Simulation summary

## Ge6 Ir4 La1 in I-42m, (001) slab, 13.4 Å thin film
LDA results
remark: doubtful: it includes the strain energy of another functional's geometry
surface energy: 1.48 J/m2

## Ga3AlN4 in R3m, (11-20) surface, 7.9 Å film
r²SCAN+D4 results
surface energy: 2.39 J/m2

## HfZrNb2Si2 in I4mm, (100) surface, 3.8 Å film
PBEsol results
surface energy: 2.53 J/m2

## Ni4 Pd4 Rh1 in I4/mmm, (110) slab, 11.2 Å thin film
HSE06 results
remark: doubtful: it includes the strain energy of another functional's geometry
surface energy: 1.06 J/m2

## Cu3 O6 Sr2 Y1 in P4/mmm, (101) slab, 3.6 Å thin film
PBEsol results
surface energy: 0.91 J/m2

## HfZr2Cu in P4/mmm, (110) surface, 6.7 Å film
MACE-MPA-0 (machine-learned potential) results
surface energy: 1.61 J/m2

## ScZr2Ni2 in P4/mbm, (100) surface, 14.5 Å film
r²SCAN+rVV10 results
surface energy: 2.02 J/m2

## Al1 Co1 La2 O6 in R-3, (11-20) slab, 5.4 Å thin film
HISS results
remark: doubtful: it includes the strain energy of another functional's geometry
surface energy: 1.30 J/m2

## hexagonal yttrium disilicide, (10-11) slab, 7.8 Å thin film
r2SCAN results
surface energy: 0.61 J/m2

## Pd2 Sn1 Ti1 in I4/mmm, (100) slab, 8.5 Å thin film
PET-OMat-S (machine-learned potential) results
surface energy: 1.24 J/m2

## RhPd5 in P4/mmm, (110) surface, 3.9 Å film
r²SCAN+D3(BJ)-ATM results
surface energy: 2.10 J/m2

## Nb1 O5 V1 in P4/nmm, (100) slab, 10.2 Å thin film
optPBE-vdW results
remark: doubtful: it includes the strain energy of another functional's geometry
surface energy: 0.83 J/m2

## Cr1 H6 Rb3 in Fm-3m, (110) slab, 6.2 Å thin film
r²SCAN+rVV10 results
remark: doubtful: it includes the strain energy of another functional's geometry
surface energy: 0.38 J/m2

## VWGeSi3 in P4mm, (110) surface, 4.5 Å film
MACE-MPA-0 (machine-learned potential) results
surface energy: 1.60 J/m2

## Ag2 F5 Zn1 in Cmcm, (001) slab, 10.6 Å thin film
SOGGA results
remark: doubtful: it includes the strain energy of another functional's geometry
surface energy: 0.16 J/m2

## O5 Sc2 Zn2 in P-3m1, (10-10) slab, 8.3 Å thin film
optPBE-vdW results
remark: doubtful: it includes the strain energy of another functional's geometry
surface energy: 1.36 J/m2

## Ba2 O1 P2 Sr2 in I4/mmm, (100) slab, 4.8 Å thin film
r²SCAN+D4 results
surface energy: 0.65 J/m2

## Al1 La2 Si1 in P21/m, (100) slab, 11.7 Å thin film
OFR2 results
remark: doubtful: it includes the strain energy of another functional's geometry
surface energy: 1.13 J/m2

## Au1 Cu1 Pt4 in P4/mmm, (110) slab, 9.8 Å thin film
PBEsol results
surface energy: 2.03 J/m2

## Ge1 Ir1 Se1 in P21, (001) slab, 14.2 Å thin film
PBEsol results
surface energy: 1.10 J/m2

## Mg1 Ni2 Sc3 in P4/mmm, (110) slab, 4.4 Å thin film
HSE06 results
remark: doubtful: it includes the strain energy of another functional's geometry
surface energy: 1.15 J/m2

## Co3 Ir1 Nb2 in P63/mmc, (10-10) slab, 4.1 Å thin film
r²SCAN+rVV10 results
surface energy: 3.04 J/m2

## Er1 Mn2 Si2 in I4/mmm, (100) slab, 5.7 Å thin film
PBEsol results
surface energy: 2.18 J/m2

## Si1 Sr1 Zn1 in P63/mmc, (11-20) slab, 6.4 Å thin film
LDA results
remark: doubtful: it includes the strain energy of another functional's geometry
surface energy: 1.26 J/m2

## ZrTiMo2C4 in C2/m, (010) surface, 6.2 Å film
PBEsol results
surface energy: 3.11 J/m2

## LaScZn2 in P4/mmm, (110) surface, 9.7 Å film
PET-OMAD-S (machine-learned potential) results
surface energy: 0.91 J/m2

## MgRh2Si in Fm-3m, (110) surface, 10.5 Å film
LDA (VWN) results
remark: doubtful: it includes the strain energy of another functional's geometry
surface energy: 1.67 J/m2

## Cu2 Ni2 Ru1 in R-3m, (11-20) slab, 7.7 Å thin film
HSE06 results
remark: doubtful: it includes the strain energy of another functional's geometry
surface energy: 2.16 J/m2

## Ag1 Bi2 Cl1 Se3 in P21/m, (010) slab, 4.1 Å thin film
HSE06 results
remark: doubtful: it includes the strain energy of another functional's geometry
surface energy: 0.17 J/m2

## B19 TiAu martensite, (100) slab, 18.4 Å thin film
PBEsol results
surface energy: 1.81 J/m2

## Ba1 Ge2 Mg1 Pt1 in I-4m2, (100) slab, 8.8 Å thin film
LDA results
remark: doubtful: it includes the strain energy of another functional's geometry
surface energy: 0.92 J/m2

## S1 Sn2 Te1 in Pmc21, (010) slab, 13.8 Å thin film
LDA results
remark: doubtful: it includes the strain energy of another functional's geometry
surface energy: 0.33 J/m2